Simulation summary

[GGA-PBE] NiAs-type vanadium phosphide: magnetization M = 0.00 μB/atom
[r2SCANh] BaBiO2I [#63]: magnetization M = 0.00 μB/atom
[r²SCAN] ZrPdB [#216]: V/N = 15.0 A^3/atom
[r2SCAN+U+rVV10] CoCrI4 [#7]: V/N = 32.2 A^3/atom